First-principles data

## Ag1 Pt1 Sc2 (#123)
r2SCAN results
first-neighbor distance r(Sc–Ag): 2.89 Å
first-neighbor distance r(Sc–Pt): 2.89 Å

## Mg4 Ni1 Zn3 (#123)
r2SCAN results
first-neighbor distance r(Mg–Ni): 2.65 Å
first-neighbor distance r(Mg–Zn): 2.78 Å

## Se1 Sr3 Te2 (#71)
r2SCAN+rVV10 results
first-neighbor distance r(Sr–Se): 3.16 Å
first-neighbor distance r(Sr–Te): 3.28 Å

## C3H3O3N3 (#15)
r2SCAN+rVV10 results
first-neighbor distance r(H–N): 1.02 Å
first-neighbor distance r(C–O): 1.22 Å

## C4H4O4N2 (P21/c)
r2SCAN+rVV10 results
first-neighbor distance r(C–H): 1.08 Å
first-neighbor distance r(O–N): 1.23 Å

## C6H4N2O5 (#19)
r2SCAN+rVV10 results
first-neighbor distance r(H–O): 1.02 Å
first-neighbor distance r(C–H): 1.08 Å
first-neighbor distance r(C–O): 1.21 Å
first-neighbor distance r(O–N): 1.23 Å
first-neighbor distance r(C–N): 1.35 Å

## C10H10ClNO3 (#2)
r2SCAN+rVV10 results
first-neighbor distance r(H–Cl): 2.04 Å

## LiBaLaS3 (Pnma)
r2SCAN+rVV10 results
first-neighbor distance r(Li–S): 2.38 Å
first-neighbor distance r(La–S): 2.94 Å
first-neighbor distance r(Ba–S): 3.14 Å

## Bi2 In1 Pt7 Sn2 (#139)
r2SCAN results
first-neighbor distance r(Pt–Sn): 2.62 Å
first-neighbor distance r(Pt–In): 2.80 Å
first-neighbor distance r(Pt–Bi): 2.81 Å

## Cu1 Mg23 Y6 (#225)
r2SCAN results
first-neighbor distance r(Y–Cu): 2.81 Å
distance between nearest magnesium atoms: 2.92 Å

## Ag1 Cu1 F6 Ga1 (#15)
r2SCAN+U results
first-neighbor distance r(Ga–F): 1.88 Å
first-neighbor distance r(Cu–F): 1.91 Å
first-neighbor distance r(Ag–F): 2.43 Å

## La3 Pd1 Rh1 (#14)
r2SCAN results
first-neighbor distance r(La–Rh): 2.89 Å
first-neighbor distance r(La–Pd): 2.95 Å

## Am1 K3 O7 Si2 (#63)
r2SCAN results
first-neighbor distance r(Si–O): 1.62 Å
first-neighbor distance r(Am–O): 2.35 Å
first-neighbor distance r(K–O): 2.74 Å

## Cr1 Se4 Ta2 Te2 (#7)
r2SCAN+rVV10 results
first-neighbor distance r(Ta–Se): 2.60 Å
first-neighbor distance r(Cr–Te): 2.68 Å

## La6BiAs2P3 (C2/m)
r2SCAN+rVV10 results
first-neighbor distance r(La–P): 2.98 Å
first-neighbor distance r(La–As): 3.08 Å
first-neighbor distance r(La–Bi): 3.20 Å

## iridium pernitride (#14)
r2SCAN results
distance between nearest nitrogen atoms: 1.43 Å
first-neighbor distance r(Ir–N): 2.03 Å

## Fe1 V8 (#139)
r2SCAN results
first-neighbor distance r(V–Fe): 2.53 Å
distance between nearest vanadium atoms: 2.56 Å

## Au1 Ba1 Sb1 (#194)
r2SCAN+rVV10 results
first-neighbor distance r(Au–Sb): 2.76 Å
first-neighbor distance r(Ba–Au): 3.61 Å

## Al6 Ir1 Si2 (#189)
r2SCAN results
first-neighbor distance r(Al–Si): 2.51 Å
first-neighbor distance r(Ir–Al): 2.53 Å

## Au1 Cr1 O8 S2 (#12)
r2SCAN+U results
first-neighbor distance r(S–O): 1.47 Å
first-neighbor distance r(Cr–O): 1.96 Å
first-neighbor distance r(Au–O): 2.04 Å

## La2 N6 Np1 Ta1 (#14)
r2SCAN results
first-neighbor distance r(Ta–N): 2.08 Å
first-neighbor distance r(Np–N): 2.10 Å
first-neighbor distance r(La–N): 2.50 Å

## C10H9ClN2O4 (Pc)
r2SCAN+rVV10 results
first-neighbor distance r(H–N): 1.03 Å
first-neighbor distance r(C–H): 1.08 Å
first-neighbor distance r(C–N): 1.33 Å
first-neighbor distance r(O–Cl): 1.45 Å

## Bi1 O3 Pd1 (#11)
r2SCAN results
first-neighbor distance r(Pd–O): 1.99 Å
first-neighbor distance r(Bi–O): 2.12 Å

## Ba1 In1 Zn1 (#12)
r2SCAN results
first-neighbor distance r(Zn–In): 2.91 Å
distance between nearest zinc atoms: 2.91 Å
first-neighbor distance r(Ba–Zn): 3.40 Å

## Ge1 La4 Mg3 (#123)
r2SCAN results
distance between nearest lanthanum atoms: 3.06 Å
first-neighbor distance r(La–Ge): 3.21 Å
first-neighbor distance r(La–Mg): 3.42 Å

## Al5 Au3 Ba2 (#72)
r2SCAN results
first-neighbor distance r(Au–Al): 2.64 Å
first-neighbor distance r(Ba–Al): 3.46 Å

## Rh1 Ti1 Zn4 (#216)
r2SCAN results
distance between nearest zinc atoms: 2.44 Å
first-neighbor distance r(Rh–Zn): 2.87 Å
first-neighbor distance r(Ti–Zn): 2.87 Å

## Sr2NiSn3 (Fmmm)
r2SCAN results
first-neighbor distance r(Ni–Sn): 2.46 Å
first-neighbor distance r(Sr–Sn): 3.51 Å

## Ce1 Cu1 F8 Rb2 (#2)
r2SCAN+U results
first-neighbor distance r(Cu–F): 1.85 Å
first-neighbor distance r(Ce–F): 2.15 Å
first-neighbor distance r(Rb–F): 2.77 Å

## As3 Ir4 La2 Mg1 (#115)
r2SCAN results
first-neighbor distance r(Ir–As): 2.41 Å
first-neighbor distance r(Mg–Ir): 2.63 Å
first-neighbor distance r(La–Ir): 3.15 Å

## BaRh2Sn3 (Cmcm)
r2SCAN results
first-neighbor distance r(Rh–Sn): 2.65 Å
first-neighbor distance r(Ba–Sn): 3.49 Å

## Ir3 Y1 Zn2 (#191)
r2SCAN results
first-neighbor distance r(Ir–Zn): 2.53 Å
first-neighbor distance r(Y–Zn): 3.11 Å